DFT results

formula; theory; maximum principal-axis Born charge Z* for W [e]
inverse trirutile V2WO6; derived from Berry phases for the Born charges (r2SCAN+U); 10.67